DFT results

CrPS4 (C2/m), two-dimensional structure, 1-layer slab | rev-vdW-DF2 | cleavage energy 0.30 J m-2
Sb6SeTe8 (P1), neutral Sb vacancy (site 1 of 6), 30-atom cell, from the pure elements | PET-OMat-S (machine-learned potential) | formation energy 1.77 eV
Ti4C3 (R-3m), Si substituting for C (6-fold site), 1 in 12 | MACE-MPA-0 (machine-learned potential) | substitution energy E_sub 1.05 eV
Na2LiF3 (P-3m1), (10-10) surface, 11.0 Å film | WC | specific surface energy 0.81 J m-2
Al2InGa3As6 (P31m) | DFT-PBEsol | volume 23.5 Å^3/atom
Ga5BAs6 (P31m) | DFT-PBEsol | calculated density 5.294 g/cm³ | mean distance to the closest neighbouring atom 2.297 angstrom | lattice constant a 6.751 angstrom | lattice constant c 6.429 angstrom | mean B–neighbor distance (4 nearest neighbors) 2.110 angstrom | mean Ga–neighbor distance (4 nearest neighbors) 2.461 angstrom
VNbO4 (I-4m2), (100) surface plane, 5.8-Å-thick slab | RPBE | magnetic moment 0.25 Bohr magnetons per atom
β-GaAlO3, (100) surface plane, 17.3-Å-thick slab | DFT-PBE | E_vac − E_CBM 3.30 eV
2H-AlN, point defect O_{N}, 25% O substitution | DFT-PBEsol | lattice constant a 3.113 angstrom | lattice constant c 5.144 angstrom | ⟨d_NN⟩ (dopant site, 4-fold coordination) 1.988 angstrom | volume change per atom 3.175 %
Zn2BiSbN4 (I-4m2) | DFT-PBEsol | electronic density of states near the Fermi level (within about 0.4 eV) 0.179 states/eV per atom
HfGeO4 (Cmmm), (010) surface, 6.7 Å film | PET-OMAD-S (machine-learned potential) | specific surface energy 1.00 J m-2
Cs2SnPbCl3Br3 (Pm) | PET-MAD-S 1.6 (machine-learned potential) | maximum zone-centre phonon frequency ω_max of the modelled cell 232.7 cm^-1 | mixing energy relative to Cs2Pb2Cl3Br3 and Cs2Sn2Cl3Br3 in the Amm2 structure 2.623 meV/atom
4H-ZnS, (11-20) surface plane, 5.7-Å-thick slab | DFT-r2SCAN (remark: doubtful: it includes the strain energy of another functional's geometry) | specific surface energy 0.56 J m-2
Hf2TiVO8 (P1), neutral vanadium antisite on the Hf site (site 2 of 2), supercell of 36 atoms | PBE+U | cell spin magnetic moment 4 μ_B | largest local spin magnetic moment μ_spin 1.058 μ_B
zinc-blende GaBi (F-43m), (110) surface, 13.4 Å film | DFT-PBE (remark: doubtful) | electron work function 4.05 eV
CsCl-type CsBr (Pm-3m) | DFT-PBEsol | compression modulus 16 GPa [lab value: bulk modulus = 16.7 GPa]
Cs4SnPb3I12 (I4/m) | PET-MAD-S 1.6 (machine-learned potential) | compression modulus 16 GPa
KAlMo2O8 (P-3m1), (10-10) surface plane, 9.7-Å-thick slab | DFT-r2SCAN | E_vac − E_CBM 5.84 eV
WO3 (Pm-3m), neutral W interstitial, 32-atom cell, O-rich | DFT-PBEsol (remark: doubtful: it includes the strain energy of another functional's geometry) | formation energy 12.58 eV
Nb2AsP (Imm2), (010) surface plane, 5.1-Å-thick slab | DFT-PBE | mean distance to the closest neighbouring atom 2.517 angstrom | slab thickness between the outermost nuclei 3.418 angstrom | minimum nearest-neighbour distance 2.461 angstrom
TaSiC2 (R3m) | PET-OMat-S (machine-learned potential) | volume 12.4 Å^3/atom
Ag (Fm-3m), (110) surface plane, 5.7-Å-thick slab | revPBE | electron work function 3.96 eV [lab value: work function = 4.52 eV (single crystal, (110) face, photoelectric)]
Bi3SbTe6 (Pm), sheet, 1 layer | PBE+D3(BJ) | E_vac − E_CBM 4.28 eV
CoNiF4 (Cmmm), (010) surface plane, 10.0-Å-thick slab | DFT-PBE | IP 5.95 eV
BiAs (R3m), point defect Bi_{As}^{0}, supercell of 32 atoms | DFT (LDA) | computed occupied-unoccupied gap 0.000 eV
In2SeS (R3m) | SevenNet-l3i5+D3(BJ) (machine-learned potential) | lowest optical-branch frequency at the BZ center (negative for an imaginary mode) 32.04 cm^-1
GeSi4 (Cm), point defect Bi_{Ge} (site 2 of 2), site fraction 1/6 | DFT-PBE | lattice constant a 13.06 angstrom | cell length b 3.932 angstrom | lattice constant c 9.635 angstrom | ⟨d_NN⟩ (dopant site, 4-fold coordination) 2.677 angstrom | volume change per atom 1.881 %
Y3Sc3FeSbP (Pm) | DFT-r2SCAN | mean Sb–neighbor distance (9 nearest neighbors) 3.132 angstrom | mean P–neighbor distance (9 nearest neighbors) 2.981 angstrom
TiNbRu2 (P4/mmm) | DFT-PBE | elastic stiffness constant C13 179.0 GPa | elastic stiffness constant C33 314.2 GPa | elastic stiffness constant C44 85.39 GPa
LaCu2Si2 (I4/mmm), (100) surface plane, 4.2-Å-thick slab | DFT-PBEsol | electron work function 3.60 eV
AgO (P4_2/mmc), (101) surface plane, 5.6-Å-thick slab | MACE-MPA-0 (machine-learned potential) | specific surface energy 0.36 J m-2
δ-MoN (P63mc) | DFT (LDA) | electronic density of states near the Fermi level (within about 0.4 eV) 0.399 states/eV per atom